- adsorbed CHCHCHCHCO on Rh(111): rev-vdW-DF2 (remark: this method missed its lab check) formation energy referenced to gas-phase CH4, H2O and H2 4.48 eV
- O-enriched TiN(001)/a-SiO2/TiN(001) stack (+1.7 O/nm²): LAK (remark: one small model of the interface) areal Bader electron transfer to the metal gate (positive = gate gains electrons) -2.26 per nm²
- amorphous Si3N4 surface with 4.3 NH2 nm⁻² and 4.3 NH nm⁻², reaction [C2H3O2]* + Hf(OiPr)4 → OiPr* + [C2H3O2]Hf(OiPr)3 (Hf(OiPr)4 = tetraisopropoxohafnium) at a full inhibitor layer of acetic acid (bound by AcOH + NH2* → C2H3O2* + NH3; 4.3 per nm²), 10 Pa gas pressure, 1.16 nm² cell: transition-state theory on r2SCAN+rVV10 (remark: not checked against measurements; crowded by its periodic images; its edge-sharing tetrahedra may be unusually reactive; one patch of a glass that a learned potential made; the slab has a lower form; with estimated vibrations) log10(r_net / s⁻¹) per site at 150 °C, competing reactions neglected -22.7, log10(r_net / s⁻¹) per site at 250 °C, competing reactions neglected -19.7, log10(r_net / s⁻¹) per site at 350 °C, competing reactions neglected -17.6
- baddeleyite-type HfO2, Y-for-Hf substitution (YHf), charge 0, spin 1/2, about C1 symmetry, nucleus: O with 3 Hf at 2.04 to 2.16 Å, 2.74 Å from the atom with the most spin: HSE06 hybrid DFT (remark: a lower, rearranged state exists) ¹⁷O isotropic hyperfine coupling constant -11.0 MHz, ¹⁷O anisotropic hfi parameter (A∥ − a)/2 -10.9 MHz, e²qQ/h for ¹⁷O -1.39 MHz, quadrupole asymmetry parameter 0.79, spin density integrated over the atom's Voronoi cell 0.063 electrons, atomic s spin population ρ_s (PAW sphere) 0.002 electrons
- clean (0001) surface of ruthenium, C atom (bonded to 2 H, C and S) of intact adsorbed EtSH, surface concentration Γ = 0.99 nm⁻²: PBEsol ΔSCF on r2SCAN+rVV10 geometries (remark: its lab check passed, but had no case like this; at best metastable, as a reacted form is lower) C 1s BE (vs. E_F, one-point calibration to experiment) 284.98 eV
- SiBr4 on (110)-oriented tetragonal MoSi2 with a mixed Mo/Si terminating layer: r2SCAN+rVV10//rev-vdW-DF2 (remark: the same calculation in rev-vdW-DF2 missed its lab check) binding energy to the surface (negative if bound) -2.35 eV, formation energy referenced to gas-phase HBr, SiH4 and H2 -5.48 eV
- gas-phase dissociative electron attachment e⁻ + BCl2(NEt2) → BCl(NEt2)⁻ + Cl: B2GP-PLYP-D3(BJ)//ωB97X-D3(BJ) (remark: not checked against measurements) minimum energy thermochemically required for the reaction at 0 K 4.65 eV
- (101) face of alpha-cristobalite SiO2 carrying 4.9 hydroxyls per square nanometre as single silanols, surface O atom (bonded to Si, and to Al of the adsorbate; 0.3 Å below the adsorbate-free surface's top heavy atom) beside the adsorbed product of the step O-AlMe(OiPr)* + O3 → O-Al(OiPr)(CH2-OOOH)* (earlier: AlMe2(OiPr) monomer binds at O-H and loses Me as CH4), surface concentration Γ = 0.61 nm⁻²: r2SCAN on r2SCAN+rVV10 geometries (remark: the product may have lower forms) initial-state Bader charge of O (no core hole) -1.62 e, O Bader charge (core-hole state, incl. hole charge) -0.89 e
- MoOF* → MoF* + O* on Mo(110) precovered with 7.1 N/nm², slab cell with a surface area of 1.12 nm²: harmonic transition-state theory on r2SCAN+rVV10//rev-vdW-DF2 (remark: the same calculation in rev-vdW-DF2 missed its lab check on clean surfaces' barriers; the layer rearranges into a higher form than its reference, and a lower one may exist; the barrier may be too high, as the path starts above the reactants' lowest state; the saddle has no imaginary mode on a rigid slab) log10(k_1/s⁻¹), forward step, T = 200 °C 8.3, log10(k_1/s⁻¹), forward step, T = 300 °C 9.0, log10(k_1/s⁻¹), forward step, T = 400 °C 9.5, log10 k_b (s⁻¹ per site, unit coverages) at 300 °C 4.3
- Ruddlesden-Popper phase Ba4Sn3O10, stress-free, space group I4/mmm, the ideal Ruddlesden-Popper cell's axes a ≤ b, single domain at 0 K and fixed strain: DFT (PBEsol) (remark: not checked against measurements) dielectric constant along b between fields of ±1 MV/cm 22.2, induced dipole moment per unit volume along b in a 1 MV/cm field 1.88 μC cm⁻², stored energy density at 1 MV/cm along the b axis 0.94 J/cm³
- non-crystalline TiO2 with 4.1 surface OH groups per square nanometer, reaction O-H* + MoO2Cl2 → O-MoO2Cl* + HCl at a full inhibitor layer of aniline (bound by aniline + OH* → C6H6N* + H2O; 2.7 per nm²), 10 Pa gas pressure, 1.46 nm² cell: transition-state theory on HSE06-D3(BJ)//r2SCAN+rVV10 (remark: not checked against measurements; one patch of a glass that a learned potential made; with estimated vibrations) log10(r_net / s⁻¹) per site at 250 °C, competing reactions neglected 4.2, log10(r_net / s⁻¹) per site at 400 °C, competing reactions neglected 4.2, log10(r_net / s⁻¹) per site at 550 °C, competing reactions neglected 4.1
- the reaction CH3* → CH2* + H* on Ir(111) precovered with 7.8 CH3 per nm², 1.03 nm² cell: harmonic transition-state theory on RPBE//rev-vdW-DF2 (remark: the layer rearranges into a higher form than its reference, and a lower one may exist; an adsorbed state may be short-lived) log10 k_b (s⁻¹ per site, unit coverages) at 300 °C 11.1